First-principles data

1. TaWMo2P4 (space group Amm2): PBEsol volume per atom 14.5 Å³ per atom
2. ordered Al0.75Ga0.25N (space group Pm-3m): SCAN volume per atom 8.6 Å³ per atom
3. BaCaTi2O6 (space group Imm2), uniaxial strain ∥ [100]: -2%: SevenNet-0 (machine-learned potential) volume per atom 12.7 Å³ per atom
4. Sn2Si5C2Ge5 (space group R3m): PBE volume per atom 20.4 Å³ per atom